Crystal; Symmetry; Theory; Elastic tensor component C33 [GPa]; Elastic tensor component C44 [GPa]; Poisson's ratio from the Hill-averaged bulk and shear moduli; Longitudinal sound speed in the polycrystalline material [km s⁻¹]; Speed of sound (shear waves, polycrystal) [km s⁻¹]; Debye temperature from elastic constants [K]
CaZnGa2Al intermetallic; I-4m2; DFT-PBEsol; 157.6; 55.40; 0.197; 5.292; 3.251; 402.0